Calculated properties

r2SCAN+rVV10 gives a neutral O vacancy (2-fold site) in K2SrCr2O8 (space group R-3m) (52-atom cell) (remark: doubtful: differences from other cells or methods may come from unequal k-meshes, smearings or other settings) a maximum atom-resolved spin moment of 1.345 μB.
LDA gives CsCrSe$_{2}$ (space group R$\bar{3}$m) a maximum atom-resolved spin moment of 3.442 μB.
r2SCAN gives the (10$\bar{1}$0) surface of MnCu$_{4}$In (space group P6$_{3}$mc) (4.2-Å-thick slab) (remark: doubtful: the result may have an error that comes from the set-up or the analysis) a maximum atom-resolved spin moment of 4.351 μB.
PBEsol+SOC predicts that monoclinic HoNa₃Cl₆ (space group P2₁/c) has a maximum atom-resolved spin moment of 3.679 μB and a maximum absolute local orbital moment of 3.266 μB.
PBEsol predicts that the (11$\bar{2}$0) surface of NaMgCuF$_{6}$ (space group P312) (7.7-Å-thick slab) has a maximum atom-resolved spin moment of 1.108 μB.
r2SCAN+SOC gives NaTl$_{2}$CrCl$_{6}$ (space group P$\bar{3}$m1) a maximum atom-resolved spin moment of 2.944 μB and a maximum absolute local orbital moment of 0.017 μB.
r2SCAN gives O-site P in SrLa$_{2}$O$_{4}$ (space group Fd$\bar{3}$m) (substitution level 1/16) (remark: doubtful: two programs disagree under PBEsol) a maximum atom-resolved spin moment of 0.596 μB.
optPBE-vdW gives MoIn$_{2}$SbO$_{8}$ (space group Cmmm) (remark: not the ground state) a maximum atom-resolved spin moment of 0.811 μB.
r2SCAN+rVV10 predicts that the (001) surface of KFeCl$_{4}$ (potassium tetrachloroferrate(III)) (space group P2$_{1}$/c) (4.9-Å-thick slab) has a maximum atom-resolved spin moment of 3.894 μB.
When KMnCl3 (β, Pnma) is measured, the ordered moment is 3.78 μB (for Mn, spiral magnetic structure). TPSS predicts that KMnCl$_{3}$ (potassium manganese chloride) (space group P4/mbm) (remark: not the ground state) has a maximum atom-resolved spin moment of 4.524 μB.
HSE06+D3(BJ) gives Li$_{2}$RuBr$_{6}$ (space group P$\bar{3}$1m) a maximum atom-resolved spin moment of 1.617 μB.
r2SCAN predicts that a 2D slab of Ti$_{2}$VSn$_{2}$S$_{10}$ (space group C2/m) (1L) has a maximum atom-resolved spin moment of 1.044 μB.